First-principles data

r2SCAN run on hexagonal ZrTa2(10-10) surface (P63/mmc), 9.6 Å slab finished: density of states within about 0.2 eV of the Fermi level = 1.255 states/eV per atom
HSE06 run on LaRuIn4, (001) film, about 15 Å thick (on the ordered crystal's own axes) finished: calculated band gap = 0.00 eV
PBEsol run on monoclinic Sn4Ge4TeSSe6 (Pm) finished: energy of formation = -0.31 eV per atom
HSEsol run on triclinic Sn2Si4C3Ge3 (P1), neutral vacant carbon site (next to 3 Si), 24 atoms per supercell finished: density of states within about 0.4 eV of the Fermi level = 0.147 states/eV per atom
r2SCAN+SOC run on cubic Sr2Ca6Ir (Fm-3m), copper atom occupying an iridium lattice site, substituted fraction x = 1/4 (remark: doubtful: it includes the strain energy of another functional's geometry) finished: substitution energy = 1.25 eV
PBEsol run on monoclinic Pb4STe3(100) surface (C2/m), 7.3 Å slab finished: ionization potential = 5.00 eV
PBEsol run on ThCr2Si2-type BaRu2As2(101) surface, 7.8 Å slab finished: surface energy = 1.44 J/m²
HSE06 run on Cu3VSe2Te2 (Cmm2), neutral V-on-Te antisite, 32-atom cell, from the pure elements (remark: doubtful: it includes the strain energy of another functional's geometry) finished: defect formation energy = 3.43 eV